{"compound": "Ba2IrPdO6", "space_group": "Fm-3m, cubic", "system": "fixed Ba2IrNiO6 cell", "method": "LDA", "remark": "doubtful: a missing or small moment may come from starting with too little spin, or none", "largest spin moment on one atom [μB]": 0.000}
{"compound": "LaScAl2", "space_group": "Fm-3m, cubic", "method": "PBEsol", "phonon-limited resistivity at 300 K [μΩ cm]": 27.5}
{"compound": "VNi2Al2Ga", "space_group": "I4/mmm, tetragonal", "method": "PET-OMat-S (machine-learned potential)", "bulk modulus [GPa]": 152}
{"compound": "Mg2Zn2STe3", "space_group": "Pmm2, orthorhombic", "system": "+3% axial strain in the [100] direction", "method": "HSEsol", "calculated smallest direct gap [eV]": 2.059}